| Compound | System | Method | Remark | Height along the surface normal, measured from the adsorbate-free slab's topmost heavy atom [Å] |
|---|---|---|---|---|
| bare monoclinic HfO2(-111) | O atom (in C12H10Co2O6; bonded to C, and to Hf of the surface; O-C 1.17 Å, O-surface Hf 2.55 Å; one of 2 alike) of reacted dicobalt hexacarbonyl tert-butylacetylene (rearranged), coverage 0.76 per nm² | r2SCAN+rVV10 | other products may be lower | 1.5 |
| bare α-Al2O3(0001) | F atom (bonded to S; F-S 1.60 Å) of intact adsorbed SF4, coverage 0.73 per nm² | r2SCAN+rVV10 | partly dissociated, with a bond stretched by over 18%; at best metastable, as a reacted form is lower | 3.5 |
| bare (111)-oriented iridium surface | Cl atom (bonded to W; Cl-W 2.31 Å) of intact adsorbed WCl6, 0.98 nm⁻² coverage | r2SCAN+rVV10 | at best metastable, as a reacted form is lower | 3.2 |